Calculated properties

At the r2SCAN+rVV10 level, Ag5Os2Cl12 [P-1] shows an unscreened plasma frequency of 0.96 eV, an rms electron group velocity at EF of 1.62 ×10⁵ m/s, a λ × ρ0 of 89.4 ×10⁻¹⁶ Ω m², a minimum plasma frequency of 0.48 eV, a maximum plasma energy ħω_p of 1.46 eV and a resistivity–mean free path product along the best axis of 40.6 ×10⁻¹⁶ Ω m².
According to r2SCAN+rVV10, C22H36CoN6O12 [P-1, no. 2] has a carbon 2p occupation number per atom of 2.5, an occupied C 2p band center relative to the valence band maximum of -6.00 eV, an oxygen 2p occupation number per atom of 4.7 and an occupied O 2p band center relative to the valence band maximum of -4.66 eV.
At the r2SCAN+rVV10 level, C13H17NO3 [P-1] shows an E_hull of 164 meV/atom, a cohesive energy per atom of 4.75 eV per atom and a mass density of 1.35 g/cc.
According to DFT-r2SCAN, RaGdSi4N7 [P63mc, no. 186] has a zz component of the Ra electric-field-gradient tensor in its principal axis system of -0.46 ×10²¹ V/m², an asymmetry parameter η of the Ra EFG tensor of 0.00, a zz component of the Gd electric-field-gradient tensor in its principal axis system of -3.49 ×10²¹ V/m², an asymmetry parameter η of the Gd EFG tensor of 0.00, an abs(CQ) for Gd of 107 MHz and a highest-frequency Gd NQR line of 53.7 MHz.
According to DFT-r2SCAN, Au2SbTe [R-3m, no. 166] has an average QTAIM charge of Au of -0.39 e, an average QTAIM charge of Sb of 0.64 e and an average QTAIM charge of Te of 0.14 e.
At the DFT-r2SCAN level, Gd3OSF5 [Pm] shows a volume of 14.6 Å^3/atom.
According to DFT-r2SCAN, Sc2NiRhIn4 [Amm2] has a mean interband ε″ (800–2500 nm) of 32.
According to DFT-r2SCAN, Mg8RuIn2 [Immm, no. 71] has an unscreened plasma frequency of 4.50 eV, an rms electron group velocity at EF of 6.56 ×10⁵ m/s, a λ × ρ0 of 17.0 ×10⁻¹⁶ Ω m², a minimum plasma frequency of 4.04 eV, a maximum plasma energy ħω_p of 4.81 eV and a resistivity–mean free path product along the best axis of 14.6 ×10⁻¹⁶ Ω m².
At the DFT-r2SCAN level, NaCd(BF4)F2 [C2, no. 5] shows a zz component of the Na electric-field-gradient tensor in its principal axis system of -0.80 ×10²¹ V/m², an asymmetry parameter η of the Na EFG tensor of 0.32, an abs(CQ) for Na of 2.01 MHz, a highest-frequency Na NQR line of 1.02 MHz, a zz component of the Cd electric-field-gradient tensor in its principal axis system of 8.06 ×10²¹ V/m² and an asymmetry parameter η of the Cd EFG tensor of 0.48.
At the DFT-r2SCAN level, ZrTi2Pd [P4/mmm, no. 123] shows an abs(CQ) for Ti of 9.83 MHz, a highest-frequency Ti NQR line of 2.11 MHz, a zz component of the Pd electric-field-gradient tensor in its principal axis system of -6.02 ×10²¹ V/m², an asymmetry parameter η of the Pd EFG tensor of 0.00, an abs(CQ) for Pd of 96.0 MHz and a highest-frequency Pd NQR line of 28.8 MHz.
At the DFT-r2SCAN level, LaCu2As2O4Se2 [C2/m, no. 12] shows a selenium 4p occupation number per atom of 4.7 and a normalized first moment of the occupied Se 4p projected density of states about EF of -3.16 eV.
At the DFT-r2SCAN level, Pt4AgAu4 [I4/mmm] shows an incompressibility of 191 GPa.
At the DFT-r2SCAN level, Y4RhIr [C2/c, no. 15] shows a Js of 0.038 T and a spin polarization ratio at the Fermi level of 7 %.
At the DFT-r2SCAN level, V6RuGe [Pm-3, no. 200] shows a shear modulus μ of 94.5 GPa, a Young's modulus (Y) of 247 GPa, a ν of 0.31, a mass density of 7.48 g/cc, a bulk modulus of 217 GPa and a Ranganathan–Ostoja-Starzewski anisotropy index of 0.14.
According to r2SCAN+rVV10, TlAgSbBr6 [P-31c] has an Im ε_inter at ħω = 3 eV of 2.2 and an Im ε_inter at ħω = 5 eV of 5.2.
According to DFT-r2SCAN, ordered VW1.5Mo0.5 [C2/m, no. 12] has a hyperbolic bandwidth of 0.00 eV and a mean interband ε″ (800–2500 nm) of 40.